Calculated properties

r2SCAN run on Ba3 O9 Sc2 Ta1 (P-3m1) finished: electronic density of states N(EF) with SO coupling = 0.30 per eV per atom
r2SCAN run on Al2 Au1 Pd2 (P4/mbm) finished: electronic density of states N(EF) with SO coupling = 0.30 per eV per atom
r2SCAN run on Ni2Pd4Pt3 (C2/m) finished: electronic density of states N(EF) with SO coupling = 0.96 per eV per atom
r2SCAN run on As1 In1 Pt6 (P4/mmm) finished: electronic density of states N(EF) with SO coupling = 0.69 per eV per atom
r2SCAN run on HfZrNb2Sn2 (I4mm) finished: electronic density of states N(EF) with SO coupling = 0.47 per eV per atom
r2SCAN run on YCo6Sn6 (Immm) finished: electronic density of states N(EF) with SO coupling = 0.51 per eV per atom
r2SCAN run on Hf4Ta2Zn3C3 (C2/c) finished: electronic density of states N(EF) with SO coupling = 0.34 per eV per atom, atomization energy per atom with SOC = 6.14 eV atom⁻¹
r2SCAN run on Fe2 Hf1 Ta1 (Fm-3m) finished: electronic density of states N(EF) with SO coupling = 0.60 per eV per atom, atomization energy per atom with SOC = 5.78 eV atom⁻¹